First-principles data

[PBEsol] AgCdGaTe2Se (Cc): E_mix (ref. AgCdGaTe3 and AgCdGaSe3, both Cc) = -1.930 meV/atom
[optPBE-vdW] BaAg2Ge2, (100) film, about 9 Å thick, with Au for the outermost Ag: WF = 4.00 eV